DFT results

| Compound | Space group | Case | Theory | Remark | Result |
|---|---|---|---|---|---|
| NbMn₂Te₆ | C2/m | - | r²SCAN+rVV10 | doubtful: it relaxed to a cell whose proportions differ from the given one's by over 8% | lowest optical-branch frequency at the BZ center (negative for an imaginary mode) 44.25 1/cm |
| WPd₇ | Fm-3m | - | PET-OMat-S (machine-learned potential) | - | lowest optical-branch frequency at the BZ center (negative for an imaginary mode) 22.77 1/cm |
| Y₆In₃O₂ | I4/mmm | under biaxial strain of +0.8% in the (001) plane | HSE06 | - | theoretical electronic band gap 0.00 eV |
| Ti₂FeCu₉ | P4/mmm | - | EAM (force field) | - | bulk modulus 59 GPa |
| B₅PAs₃Sb | R3m | (0001) in-plane biaxial strain of +1%, no out-of-plane cell relaxation | r²SCAN | - | electron band mass 0.32 m_0 |
| Ca₂GeO₄ | Ama2 | - | PBEsol | - | hole conductivity effective mass (directional harmonic mean) 1.208 m_0 |
| HgSiSe | P3m1 | at 1 GPa | PBEsol | - | atomic volume 21.1 A^3/atom |
| Pd₉InPb₂ | P-3m1 | - | mBEEF | - | N(E) within ~0.4 eV of E_F 0.647 states/eV per atom |